| crystal | space group | functional | volume [A^3/atom] |
|---|---|---|---|
| Cl4Na2Pb | Pbam, No. 55 | r2SCAN+rVV10 | 25.9 |